Calculated properties

Pb2SnTiO6 (Fm-3m); MACE-MPA-0 (machine-learned potential); E_f -1.98 eV per atom
Cl₈Hg₂K₂Pd (C2/m); r2SCAN (remark: doubtful); hole effective mass (harmonic mean over directions) 4.166 m₀
PtVGeSi (P4mm); PET-OMat-S (machine-learned potential) (remark: without LO-TO splitting); highest-frequency Γ mode without LO–TO splitting 303 cm-1
Li₄OS₅Sn₂ (Cm); r2SCAN; cell volume per atom 19.9 Å3/atom
Ge₂Ni₄Si₂Ti₃ (Immm), biaxial ε∥ = +1%, (001) plane; PBEsol; electronic density of states near the Fermi level (within about 0.4 eV) 0.560 states/eV per atom; E_strain 2.433 meV atom⁻¹; avg. in-plane stress (+ = tension) 3.580 GPa
InPt₂SbTi₂ (I-42d); AK13 (remark: doubtful); me* 0.73 m₀
CrMn2I6 (C2/m), -0.5% biaxial strain in the (001) plane; HSE06; net magnetization 1.56 Bohr magnetons per atom
delafossite AgAlO2 (R-3m); PBEsol; bulk modulus K 171 GPa
NiPd₄Se (C2/m), lattice fixed to that of Pd₄PtSe; HSE06; computed band-gap energy 0.00 eV
FeIr₃Mn₄ (I4/mmm); HSE06; net magnetization 2.17 Bohr magnetons per atom
Nb6W (R-3); GFN1-xTB (tight binding); cell volume per atom 18.6 Å3/atom
LiCu4S4 (P-3m1); PET-OMat-S (machine-learned potential); E_f -0.39 eV per atom
Cr₈Re (I4/mmm); LDA (remark: doubtful: it includes the strain energy of another functional's geometry); E_f 0.03 eV per atom
CuSi (Immm); optB88-vdW; electronic density of states near the Fermi level (within about 0.2 eV) 0.259 states/eV per atom; mean Fermi velocity ⟨vF⟩ 8.452 10⁵ m/s
GeS₄Si (I-4); SCAN; hole effective mass (harmonic mean over directions) 1.246 m₀
As₃Ga₅PSb (Imm2); r2SCAN; hole effective mass (harmonic mean over directions) 0.124 m₀; G_Hill 45.79 GPa; aggregate Young's modulus Y (VRH) 112.8 GPa; ν_VRH 0.232; empirically estimated Vickers hardness 6.914 GPa